| Compound | Case | Method | Remark | Result |
|---|---|---|---|---|
| elementary step BH2OC(CH3)(CHC(CH3)(O))* → BHOC(CH3)(CHC(CH3)(O))* + H* over the Ru(0001) slab | - | rev-vdW-DF2 | this method missed its lab check; a lower, chelated state may have been missed | activation barrier from the adsorbed reactant 0.04 eV |
| elementary step H2O* → OH* + H* on O-covered Ir(211) with 9.1 preadsorbed O atoms per nm² | surface cell area 1.09 nm² | optB88-vdW//rev-vdW-DF2 | the same calculation in rev-vdW-DF2 missed its lab check on clean surfaces' barriers; the layer has a lower arrangement that the search missed; the search may have missed a lower arrangement of the layer | activation barrier from the adsorbed reactant 1.40 eV; energy of the transition state relative to the gas-phase reactant 0.38 eV; energy of the transition state less that on the clean surface, both relative to the gas 0.46 eV |
| cleavage reaction N2H4(a) → 2 NH2(a) on the CO-covered Mo(321) facet (9.0 CO per square nanometre) | surface cell area 1.11 nm² | optB88-vdW//rev-vdW-DF2 | the same calculation in rev-vdW-DF2 missed its lab check on clean surfaces' barriers; the layer rearranges into a lower form than its reference; the layer has a lower arrangement that the search missed; counts from the reactant's rearranged layer; the search may have missed a lower arrangement of the layer | activation barrier from the adsorbed reactant 0.39 eV |
| transfer of one iodine atom from CH3CH2I* to the surface, leaving C2H5*, on Rh(111) initially covered with 1.9 EtCp groups/nm² | surface cell area 1.57 nm² | RPBE//rev-vdW-DF2 | - | activation barrier from the adsorbed reactant 0.38 eV; reverse activation barrier from the separately adsorbed products 1.60 eV |
| reaction Al(dmap)I* → AlI* + dmap* on Al/Cu-terminated θ-CuAl2(101) | dmap: 1-dimethylamino-2-propoxide | r2SCAN+rVV10//rev-vdW-DF2 | the same calculation in rev-vdW-DF2 missed its lab check | activation barrier from the adsorbed reactant 1.66 eV |
| reaction Ru(acac)(CO)* → Ru(acac)* + CO* on Al/Ru-terminated RuAl(110) | acac: acetylacetonate | rev-vdW-DF2 | this method missed its lab check | activation barrier from the adsorbed reactant 0.52 eV |